zinc-blende BAs, Vac_B, in its lowest form at each charge by HSE06 (remark: the spin is unsure; not checked against measurements) -> relaxation volume ΔV_rel of the 0 charge state -0.4 Å3, slope of the defect formation energy versus biaxial strain in the (001) plane (tensile positive) for charge state 0 6 meV/%, slope of defect formation energy vs. axial tensile strain, uniaxial stress in the [110] direction, q = 0 3 meV/%
monoclinic HfO2 (P21/c), Se on O's site, in its lowest form at each charge by DD-r2SCAN (remark: not checked against measurements) -> relaxation volume (charge state -1, electron reservoir at the VBM) 9.6 Å3, Ω_rel for q = -1 with E_F at the conduction-band minimum 8.4 Å3
Si, Ni_i–Al_Si center, in its lowest form at each charge by r²SCAN -> relaxation volume (charge state -1, electron reservoir at the VBM) 9.0 Å3, Ω_rel for q = -1 with E_F at the conduction-band minimum 11.8 Å3, minimum dE_f/dε over defect orientations for biaxial tensile strain in the (001) plane, q = -1, E_F at the VBM -73 meV/%, biaxial strain coefficient of the defect formation energy ((001) plane, tensile positive), highest value over all orientations, charge state -1, Fermi energy at the valence-band edge -61 meV/%, strain derivative of the defect formation energy for uniaxial stress along [110] (tensile strain positive), charge state -1, E_F at the VBM, minimum over defect orientations -46 meV/%, upper limit over orientations of the formation energy vs. tensile strain slope, uniaxial stress along [110], charge -1, Fermi energy at the valence band edge -11 meV/%
alpha-Al2O3 (R-3c), S_i, in the lowest form on its migration path by PBEsol (remark: a rival form or path lies close; not checked against measurements) -> relaxation volume (charge state +2, electron reservoir at the VBM) 19.8 Å3, Ω_rel for q = +2 with E_F at the conduction-band minimum 36.2 Å3
intermetallic Al4Ca (I4/mmm), Vac_Al, the 4d Al site by r²SCAN (remark: a host atom left its site as it relaxed) -> relaxation volume in a 180-site supercell -24.9 Å3, vacancy-to-nearest-Al distance 1.99 Å
Al3Y (P63/mmc), interstitial Y, Y-Al dumbbell on Al's site, oriented about ⟨1-10⟩ by r²SCAN -> relaxation volume in a 96-site supercell 40.9 Å3, net atomic charge of interstitial Y from Bader analysis 0.80 e
zinc oxide ZnO, Vac_Zn–Cu_Zn center, in its lowest form at each charge by DD-r2SCAN (remark: not checked against measurements) -> relaxation volume (charge state -2, electron reservoir at the VBM) 1.0 Å3, Ω_rel for q = -2 with E_F at the conduction-band minimum -3.9 Å3, dΔE_f/dε for (001) in-plane biaxial strain (positive in tension), q = -2, ε_F = 0 at the VBM -13 meV/%, strain derivative of the defect formation energy for uniaxial stress along [100] (tensile strain positive), charge state -2, E_F at the VBM, minimum over defect orientations -12 meV/%, upper limit over orientations of the formation energy vs. tensile strain slope, uniaxial stress along [100], charge -2, Fermi energy at the valence band edge 1 meV/%
A-type La2O3, Si_i, in the lowest form on its migration path by PBEsol (remark: a rival form or path lies close; not checked against measurements) -> relaxation volume ΔV_rel of the 0 charge state 28.6 Å3